Computed values

According to hybrid DFT (HSE06), a (100) slab of Cu2SrSiS4 (I-42m) (d_slab = 12.3 Å) has a surface energy σ of 0.36 J m-2.
According to hybrid DFT (HSE06), a (110) slab of Ni2TiSc (P4/mmm) (d_slab = 6.4 Å) (remark: doubtful: it includes the strain energy of another functional's geometry) has a surface energy σ of 1.46 J m-2.
According to hybrid DFT (HSE06), a (110) slab of PdPtZrSc (F-43m) (d_slab = 4.6 Å) (remark: doubtful: it includes the strain energy of another functional's geometry) has a surface energy σ of 1.26 J m-2.
At the rSCAN level, the (010) surface of GaAl2AsSb2 (Cm) (4.2 Å film) (remark: doubtful: it includes the strain energy of another functional's geometry) shows a surface energy σ of 0.53 J m-2.
At the MACE-MPA-0 (machine-learned potential) level, a (101) slab of Zn3Ca2Sr (P4/mmm) (d_slab = 10.5 Å) shows a surface energy σ of 0.64 J m-2.
According to WC, a (10-10) slab of Ga3PdCa3Ge2 (P-62m) (d_slab = 17.9 Å) (remark: doubtful: it includes the strain energy of another functional's geometry) has a surface energy σ of 1.02 J m-2.
At the hybrid DFT (HSE06) level, a (11-20) slab of AgYSe2 (P-3m1) (d_slab = 16.1 Å) shows a surface energy σ of 0.59 J m-2.
According to DFT-PBEsol, a (100) slab of Zr3SiO (Cmcm) (d_slab = 3.5 Å) has a surface energy σ of 1.94 J m-2.
At the DFT-PBEsol level, the (010) surface of SnTaNbO6 (Cm) (3.8 Å film) shows a surface energy σ of 0.48 J m-2.
According to SG4, a (110) slab of CuPt4Nb5 (P4/mmm) (d_slab = 3.9 Å) (remark: doubtful: it includes the strain energy of another functional's geometry) has a surface energy σ of 2.57 J m-2.
At the DFT-PBEsol level, the (110) surface of NbPd3Zn2 (P4/mmm) (8.0 Å film) shows a surface energy σ of 1.95 J m-2.
At the DFT (LDA) level, a (11-20) slab of PbTe (P6_3/mmc) (d_slab = 13.5 Å) (remark: doubtful: it includes the strain energy of another functional's geometry) shows a surface energy σ of 0.48 J m-2.
At the hybrid DFT (HSE06) level, a (010) slab of AgCaSr (C2/m) (d_slab = 8.7 Å) (remark: doubtful: it includes the strain energy of another functional's geometry) shows a surface energy σ of 0.52 J m-2.
According to MACE-MPA-0 (machine-learned potential), a (11-20) slab of Ga3ZnCo4 (R-3m) (d_slab = 6.0 Å) has a surface energy σ of 1.60 J m-2.
According to DFT-PBEsol, a (100) slab of Cu2GeSe2Te (Imm2) (d_slab = 4.0 Å) has a surface energy σ of 0.35 J m-2.
According to DFT-PBEsol, the (010) surface of LaTaN2O (P21/m) (3.9 Å film) has a surface energy σ of 0.91 J m-2.
According to r2SCAN+SOC, the (100) surface of HgTl4S2 (P-1) (3.9 Å film) (remark: doubtful: it includes the strain energy of another functional's geometry) has a surface energy σ of 0.21 J m-2.
According to DFT (r2SCAN), the (010) surface of CoPdAu2Sn4 (C2/m) (4.1 Å film) has a surface energy σ of 0.84 J m-2.
According to DFT (r2SCAN), a (100) slab of Ir2HfSc (I4/mmm) (d_slab = 6.6 Å) has a surface energy σ of 1.98 J m-2.
According to MACE-MPA-0 (machine-learned potential), a (11-20) slab of InAuHf (P-6m2) (d_slab = 11.7 Å) has a surface energy σ of 1.07 J m-2.
At the PBEsol+D3 level, the (100) surface of MgLaAgSi2 (I-4m2) (6.4 Å film) (remark: doubtful: it includes the strain energy of another functional's geometry) shows a surface energy σ of 1.61 J m-2.
At the hybrid DFT (HSE06) level, the (11-20) surface of Mo2Ru4CuAl (R-3m) (10.6 Å film) (remark: doubtful: it includes the strain energy of another functional's geometry) shows a surface energy σ of 2.97 J m-2.
According to HISS, a (110) slab of Al2CS (I-42d) (d_slab = 8.9 Å) (remark: doubtful: it includes the strain energy of another functional's geometry) has a surface energy σ of 1.71 J m-2.
At the DFT (r2SCAN) level, a (001) slab of TiYF6 (Fm-3m) (d_slab = 12.4 Å) (remark: doubtful: the reference from which the result counts may be unsound) shows a surface energy σ of 0.42 J m-2.
According to hybrid DFT (HSE06), a (100) slab of ordered GaP0.2As0.8 (I-4m2) (d_slab = 6.0 Å) has a surface energy σ of 0.74 J m-2.
At the hybrid DFT (HSE06) level, the (100) surface of Nb7Mo (I4/mmm) (6.9 Å film) (remark: doubtful: it includes the strain energy of another functional's geometry) shows a surface energy σ of 2.44 J m-2.
According to MS1, the (100) surface of NbPd (C2/m) (13.6 Å film) (remark: doubtful: it includes the strain energy of another functional's geometry) has a surface energy σ of 1.96 J m-2.
According to TM, the (110) surface of MgAgCuIn (F-43m) (6.9 Å film) (remark: doubtful: it includes the strain energy of another functional's geometry) has a surface energy σ of 1.10 J m-2.
At the SCAN level, the (100) surface of SrMgGe (Pnma) (15.5 Å film) (remark: doubtful: it includes the strain energy of another functional's geometry) shows a surface energy σ of 1.14 J m-2.
At the DFT-PBEsol level, a (110) slab of NbTiO4 (I4_1md) (d_slab = 9.4 Å) shows a surface energy σ of 0.83 J m-2.
According to DFT-PBEsol, the (010) surface of Nb2Ni2GeSi (Pmc21) (7.1 Å film) has a surface energy σ of 2.55 J m-2.
At the GAM level, a (100) slab of Pd2PrSi2 (I4/mmm) (d_slab = 4.1 Å) (remark: not the ground state; doubtful: it includes the strain energy of another functional's geometry) shows a surface energy σ of 1.19 J m-2.